DFT results

m-hafnia, mercury atom occupying a hafnium lattice site, net magnetization 0 μB (q = +2), 1 μB (q = +1); DD-r2SCAN; ΔQ (+2/+1): 3.51 amu^½ Å; maximum ionic displacement between the +2 and +1 charge states: 0.20 angstrom
4H-SiC (space group P63mc), Cu on Si's site, on the hexagonal site of Si, net spin 2 μB at charge +1 and 3 μB at charge 0; DFT-r2SCAN (remark: the spin is unsure; one charge would lose its carrier to a band); ΔQ (+1/0): 0.38 amu^½ Å; maximum ionic displacement between the +1 and 0 charge states: 0.03 angstrom